Calculated properties

## adsorbed TaBr<sub>5</sub> + adsorbed H → adsorbed TaBr<sub>4</sub> + adsorbed HBr on Si-terminated TaSi<sub>2</sub>(10-12)
rev-vdW-DF2 results
remark: the barrier may be far too high, as the path may not begin at the reactant's lowest pose
Ta-Br distance in the transition state (breaking bond): 4.09 Å
Br-H distance in the transition state (forming bond): 1.62 Å
magnitude of the transition state's imaginary frequency (rigid slab): 125 cm-1
net Bader charge on the adsorbate in the transition state: -0.73 e
zero-point correction to the forward barrier: -0.09 eV